Simulation summary

At the transition-state theory on rev-vdW-DF2//r2SCAN+rVV10 level, the reaction Si2Cl6 → Si(SiCl3)Cl2* + Cl* at a full inhibitor layer of butanethiol (bound by BuSH → C4H9S* + ½ H2; 5.6 per nm²) on bare (100) face of TiN (lateral cell area 1.78 nm², under 10 Pa of gas) (remark: not checked against measurements; from a constrained structure, not a true saddle; the final products' energy is unknown; the reference layer relaxed to a lower form; with estimated vibrations) shows a lg(r_net / s⁻¹) per site, competing pathways excluded, T = 250 °C of -35.5, a lg(r_net / s⁻¹) per site, competing pathways excluded, T = 400 °C of -27.9 and a lg(r_net / s⁻¹) per site, competing pathways excluded, T = 550 °C of -23.0. At the r2SCAN+rVV10 level, an inhibitor layer of (dimethylamino)trimethylsilane (bound by SiMe3(NMe2) → SiC4H12N* + CH3*) on clean WC(0001) (W-terminated) (0.88 nm² periodic slab model) (remark: this method missed its lab check on layers' densities and losses; another form of the layer is likelier; sensitive to the site; this form may be reached only by further steps) shows a saturated surface coverage, with filling stopped when sites run out or the energy gain per further molecule is more than 1.0 eV below that of the first of 1.1 molecules per nm². At the transition-state theory on rev-vdW-DF2//r2SCAN+rVV10 level, the reaction SiH3(NSi2H6) → SiH2(NSi2H6)* + H* at a full inhibitor layer of butanethiol (bound by BuSH → C4H9S* + ½ H2; 6.1 per nm²), less one molecule per cell, on clean tungsten (110) surface (lateral cell area 1.48 nm², under 10 Pa of gas) (remark: not checked against measurements; from a constrained structure, not a true saddle; other bonds change too; the reference layer relaxed to a lower form; the top may be a constrained point on the way into the layer; with estimated vibrations) shows a log10 of the back-reaction rate constant in s⁻¹ at 250 °C of -1.9 and a log10 of the reaction probability at 250 °C of -5.9. At the ωB97M-V//r2SCAN+rVV10 level, the reaction [C9H17N2]* + Ru(tmm)(CO)3 → [C9H17N2]Ru(tmm)(CO)2* + CO (Ru(tmm)(CO)3 = tricarbonyl(trimethylenemethane)ruthenium) at a full inhibitor layer of 1,3-diisopropylimidazol-2-ylidene (bound by IiPr + H* → C9H17N2*; 0.7 per nm²) on methylated amorphous SiO2 (a model of SiOCH), with 2.8 Si-CH3 and 1.4 OH per nm² (1.45 nm² cell) (remark: not checked against measurements; a higher saddle may lie on the way; from a constrained structure, not a true saddle; one patch of a glass that a learned potential made; the slab may have a lower form) shows an E_TS − E(separated reactants) of 1.89 eV and a ΔE‡ (from the adsorbed state) of 2.49 eV. According to transition-state theory on rev-vdW-DF2//r2SCAN+rVV10, the reaction [C4H12O3Si]* + Mo(CO)6 → [C4H12O3Si]Mo(CO)5* + CO at a full inhibitor layer of butyltrihydroxysilane (bound by Si(nBu)(OH)3 → SiC4H11O3* + ½ H2; 5.2 per nm²) on clean molybdenum (110) surface (lateral cell area 1.54 nm², under 10 Pa of gas) (remark: not checked against measurements; from a constrained structure, not a true saddle; the reference layer relaxed to a lower form; with estimated vibrations) has an Arrhenius activation energy of the surface reaction starting from the adsorbed state at 250 °C of 4.91 eV, a log10 of the rate constant from the adsorbed state in s⁻¹ at 250 °C of -38.4 and a log10 of the reaction probability at 250 °C of -52.7. According to transition-state theory on HSE06-D3(BJ)//r2SCAN+rVV10, the reaction O-H* + RuCp2 → O-Ru(C5H5)* + CpH (RuCp2 = bis(cyclopentadienyl)ruthenium) on (-111) facet of monoclinic HfO₂ bearing 2.3 terminal and 2.3 bridging hydroxyl (OH) groups per square nanometer (lateral cell area 1.31 nm², under 10 Pa of gas) (remark: r2SCAN+rVV10 missed its lab check on sticking probabilities; the reference surface relaxed to a lower form) has an Arrhenius activation energy of the surface reaction starting from the adsorbed state at 250 °C of 2.06 eV, a log10 of the rate constant from the adsorbed state in s⁻¹ at 250 °C of -7.8, a log10 of the back-reaction rate constant in s⁻¹ at 250 °C of 9.1 and a log10 of the reaction probability at 250 °C of -15.9. At the transition-state theory on optB88-vdW//r2SCAN+rVV10 level, the reaction [C4H9S]* + Ru(tmm)(CO)3 → [C4H9S]Ru(tmm)(CO)2* + CO (Ru(tmm)(CO)3 = tricarbonyl(trimethylenemethane)ruthenium) at a full inhibitor layer of butanethiol (bound by BuSH → C4H9S* + ½ H2; 6.1 per nm²) on clean copper (111) surface (lateral cell area 1.48 nm², under 10 Pa of gas) (remark: not checked against measurements; from a constrained structure, not a true saddle; with estimated vibrations) shows a log10 of the rate constant from the adsorbed state in s⁻¹ at 250 °C of -59.8. At the transition-state theory on rev-vdW-DF2//r2SCAN+rVV10 level, MoO2Cl2 adsorbed on a full inhibitor layer of acetic acid (bound by AcOH + OH* → C2H3O2* + H2O; 4.1 per nm²) on amorphous MoO₃ with 4.1 OH/nm² (model of the native oxide on Mo) (1.46 nm² periodic slab model) (remark: not checked against measurements; a structure isn't fully relaxed; one patch of a glass that a learned potential made; the reference layer relaxed to a lower form; with estimated vibrations) shows a log10 of the rate coefficient for molecular desorption in s⁻¹ at 250 °C of 12.6. According to RPBE//r2SCAN+rVV10, the reaction Ru(acac)2(CO)2 → Ru(acac)2(CO)* + CO* (Ru(acac)2(CO)2 = bis(acetylacetonato)dicarbonylruthenium) on clean platinum (111) surface (1.67 nm² periodic slab model) (remark: r2SCAN+rVV10 missed its lab check on barriers; the adsorbed molecule has a nearly broken bond) has a ΔE‡ (from the adsorbed state) of 0.81 eV. At the transition-state theory on r2SCAN+rVV10 level, H2 adsorbed on β-Si3N4(0001) with 6.0 OH and 6.0 NH per nm², carrying the product of O-H* + Ru(cymene)(chd) → O-Ru(cymene)(chd·H)* (1.50 nm² cell, gas at 10 Pa) (remark: not checked against measurements; the slab has a lower form) shows a log10 of the fractional coverage of physisorbed or chemisorbed intact molecules in equilibrium with the gas at 250 °C, not counting reactions of -8.0. According to transition-state theory on rev-vdW-DF2//r2SCAN+rVV10, the reaction [C2H5O]* + Hf(NMe2)4 → NMe2* + [C2H5O]Hf(NMe2)3 (Hf(NMe2)4 = tetrakis(dimethylamido)hafnium) at a full inhibitor layer of ethanol (bound by EtOH + OH* → C2H5O* + H2O; 5.7 per nm²) on OH-covered wurtzite CoO(0001) (5.7 bridging OH/nm²) as a model for the native oxide on Co (lateral cell area 1.40 nm², under 10 Pa of gas) (remark: not checked against measurements; an unconfirmed saddle; other bonds change too; this method nearly closes the oxide's gap; with estimated vibrations) has a lg(r_net / s⁻¹) per site, competing pathways excluded, T = 150 °C of -26.0, a lg(r_net / s⁻¹) per site, competing pathways excluded, T = 250 °C of -22.0 and a lg(r_net / s⁻¹) per site, competing pathways excluded, T = 350 °C of -19.3. According to transition-state theory on r2SCAN+rVV10, the reaction HfCl4 → HfCl3* + Cl* at a full inhibitor layer of acetone (bound by acetone → C3H5O* + ½ H2; 4.4 per nm²), less one molecule per cell, on clean ruthenium (0001) surface (lateral cell area 1.57 nm², under 10 Pa of gas) (remark: not checked against measurements; from a constrained structure, not a true saddle; the inhibitors move aside, over an unknown barrier; the product can fall back, so it assumes a further step that takes 1 s; with estimated vibrations) has a lg(r_net / s⁻¹) per site, competing pathways excluded, T = 150 °C of 4.2, a lg(r_net / s⁻¹) per site, competing pathways excluded, T = 250 °C of 4.0 and a lg(r_net / s⁻¹) per site, competing pathways excluded, T = 350 °C of 1.7.